KAlSe2 (I-42d), at 8 GPa by MN15 → computed E<sub>gap</sub> 5.2 eV
2H delafossite CuAlO<sub>2</sub>, sheared by +4.5% between the [1-100] and [0001] axes by DFT (r2SCAN) → computed E<sub>gap</sub> 2.2 eV
cubic CrNi<sub>2</sub>Al (Pm-3m) by PBEsol+DMFT (remark: not the ground state) → computed E<sub>gap</sub> 0.0 eV
orthorhombic ordered Sn<sub>0.5</sub>Ge<sub>0.5</sub>Se<sub>0.5</sub>Te<sub>0.5</sub> (Pmmm), under 4 GPa by hybrid DFT (HSE06) → computed E<sub>gap</sub> 0.0 eV
cubic SnTe<sub>2</sub> (Pa-3), -3% (111) biaxial strain by HLE17 (remark: doubtful: so small a gap may close between the k-points) → computed E<sub>gap</sub> 0.1 eV
SnZnSe2 (P3m1) by rev-vdW-DF2 → computed E<sub>gap</sub> 0.2 eV
rhombohedral ordered Ga<sub>0.2</sub>Al<sub>0.8</sub>P<sub>0.2</sub>As<sub>0.8</sub> (R3m), in the unit cell of InAl<sub>4</sub>PAs<sub>4</sub> by DFT (r2SCAN) → computed E<sub>gap</sub> 1.6 eV
hexagonal Lu<sub>2</sub>CN<sub>2</sub>O<sub>2</sub> (P6<sub>3</sub>/mmc) by DD-r2SCANH → computed E<sub>gap</sub> 6.0 eV
Zr3NiLiCuAl3 (P-62c), at 12 GPa by hybrid DFT (HSE06) → computed E<sub>gap</sub> 0.0 eV
Ti9Hg3CN2 (P-3m1) by HISS → computed E<sub>gap</sub> 0.0 eV
orthorhombic WAlO<sub>4</sub> (Cmmm), uniaxial strain ∥ [010]: +0.75% by r2SCAN+SOC → computed E<sub>gap</sub> 0.0 eV
trigonal WMo<sub>2</sub>S<sub>2</sub>Se<sub>2</sub>Te<sub>2</sub> (P3m1), P3m1 ordering, 8% unlike pairs by r2SCAN+rVV10 → computed E<sub>gap</sub> 0.0 eV
rhombohedral Co<sub>2</sub>Cu<sub>5</sub>Al (R-3m) by DFT (PBEsol) → computed E<sub>gap</sub> 0.0 eV
Si8Ge3C3Sn2 (Pm), at 3 GPa by DFT (PBEsol) → computed E<sub>gap</sub> 0.0 eV
monoclinic RuAsSe (P2<sub>1</sub>), +1% (001) biaxial strain by hybrid DFT (HSE06) → computed E<sub>gap</sub> 1.8 eV
monoclinic AsOFCl<sub>2</sub> (P2<sub>1</sub>/c), in the unit cell of POFCl<sub>2</sub> by r2SCAN+D3(BJ) → computed E<sub>gap</sub> 3.6 eV
beta-Cr<sub>2</sub>N (P-31m), under 16 GPa by DFT (PBEsol) → computed E<sub>gap</sub> 0.0 eV [measured: Cr2N (P-31m) at ambient pressure: band gap 0 eV (metallic, no gap)]
triclinic CsIBr<sub>6</sub> (P-1) by DFT (r2SCAN) → computed E<sub>gap</sub> 1.9 eV
tetragonal CoCu<sub>3</sub>Sn<sub>4</sub> (P4/mmm) by DFT (PBEsol) → computed E<sub>gap</sub> 0.0 eV
tetragonal Ta<sub>3</sub>Al (P4/mmm) by DFT (LDA) → computed E<sub>gap</sub> 0.0 eV [measured: Ta3Al (phase not stated): band gap 0 eV (metallic, no gap)]
trigonal Bi<sub>2</sub>O<sub>3</sub> (P31c), -3.6% (0001) biaxial strain by DSH → computed E<sub>gap</sub> 2.4 eV [measured: Bi2O3 (phase not stated): band gap 2.8 eV (n-type)]
tetragonal KMg<sub>4</sub>PAs<sub>2</sub> (P4/mmm), under 1 GPa by GW (G0W0 from r2SCAN) → computed E<sub>gap</sub> 2.1 eV
ThPb (R-3m) by DFT (PBEsol) → computed E<sub>gap</sub> 0.0 eV
rhombohedral Y<sub>2</sub>BiSbO<sub>6</sub> (R3) by SCAN → computed E<sub>gap</sub> 3.5 eV
triclinic TeSeO<sub>4</sub> (P-1) by B1WC → computed E<sub>gap</sub> 3.8 eV
HfRhIn5 (P4/mmm), at 2 GPa by DFT (LDA) → computed E<sub>gap</sub> 0.0 eV
monoclinic Al<sub>2</sub>S<sub>3</sub> (C2/c), in the unit cell of Al<sub>2</sub>Se<sub>3</sub> by hybrid DFT (HSE06) (remark: doubtful: a control may not isolate what it is meant to, or may not be quite as described) → computed E<sub>gap</sub> 2.5 eV [measured: unstrained Al2S3 (α, P61): band gap 4.1 eV (300 K)]
monoclinic ordered PbSn<sub>3</sub>Se<sub>3.5</sub>S<sub>0.5</sub> (Cm), +2% (010) biaxial strain by PBEsol0 → computed E<sub>gap</sub> 1.3 eV
trigonal Hf<sub>2</sub>TaSe<sub>3</sub>Te<sub>3</sub> (P3m1) by DFT (LDA) → computed E<sub>gap</sub> 0.0 eV
orthorhombic PbPtO3 (Cmcm, no. 63), on the lattice of BaPtO3 by hybrid DFT (HSE06) → computed E<sub>gap</sub> 1.2 eV
A15 Ta<sub>3</sub>Sn, under 4 GPa by DFT (PBEsol) → computed E<sub>gap</sub> 0.0 eV [measured: Ta3Sn (A15, Pm-3n) at ambient pressure: band gap 0 eV (a metal, no gap)]
MgPb3S3Se (R3m), +1.5% biaxial strain in the (0001) plane by AM05 → computed E<sub>gap</sub> 0.4 eV